Formula; Symmetry; Method; Result
monoclinic KNaHfS3; C2/m, monoclinic; r2SCAN + spin-orbit coupling; "valence spin splitting 0.00 meV; valence spin splitting coefficient α 0.00 eV Å; conduction spin splitting 0.00 meV; conduction spin splitting coefficient α 0.00 eV Å"
orthorhombic Rb2Si3B2O10; Fdd2, orthorhombic; r2SCAN + spin-orbit coupling; "valence spin splitting 0.00 meV; conduction spin splitting 0.00 meV"
rhombohedral HgAsP; R3m, rhombohedral; r2SCAN + spin-orbit coupling; "valence spin splitting 0.00 meV; conduction spin splitting 48 meV"
triclinic C12H12Br2N2Zn; P-1, triclinic; r2SCAN + spin-orbit coupling; "valence spin splitting 0.00 meV; valence spin splitting coefficient α 0.00 eV Å; conduction spin splitting 0.00 meV; conduction spin splitting coefficient α 0.00 eV Å"
RbAgH2Cl4; I222; r2SCAN + spin-orbit coupling; "valence spin splitting 0.00 meV; valence spin splitting coefficient α 0.07 eV Å; conduction spin splitting 0.00 meV"
monoclinic C2H4N4; Cc, monoclinic; r2SCAN + spin-orbit coupling; "valence spin splitting 1 meV; conduction spin splitting 0.00 meV"
triclinic SrC4O4·3H2O; P-1, triclinic; r2SCAN + spin-orbit coupling; "valence spin splitting 0.00 meV; valence spin splitting coefficient α 0.00 eV Å; conduction spin splitting 0.00 meV; conduction spin splitting coefficient α 0.00 eV Å"
monoclinic Cs2CeSnSe4; P2/m, monoclinic; r2SCAN + spin-orbit coupling; "valence spin splitting 0.00 meV; valence spin splitting coefficient α 0.00 eV Å; conduction spin splitting 0.00 meV; conduction spin splitting coefficient α 0.00 eV Å"
C24H23NO5S; P1; r2SCAN + spin-orbit coupling; "valence spin splitting 0.00 meV; conduction spin splitting 0.00 meV"
monoclinic C8H10N4O2; P2_1/c, monoclinic; r2SCAN + spin-orbit coupling; "valence spin splitting 0.00 meV; valence spin splitting coefficient α 0.00 eV Å; conduction spin splitting 0.00 meV; conduction spin splitting coefficient α 0.00 eV Å"
rhombohedral Li2PbMgCl6; R3, rhombohedral; r2SCAN + spin-orbit coupling; "valence spin splitting 17 meV; conduction spin splitting 130 meV"
hexagonal NaBaP; P-62m, hexagonal; r2SCAN + spin-orbit coupling; "valence spin splitting 0.00 meV; conduction spin splitting 0.00 meV"